With rev-vdW-DF2//r²SCAN+rVV10, we obtain for the reaction RuO4 → RuO3* + O* (dissociative adsorption) on bare Ru(0001) (1.01 nm² cell) (remark: not checked against measurements; a further reaction gives a lower product) a reaction energy (from the separated reactants to the product) of -4.90 eV.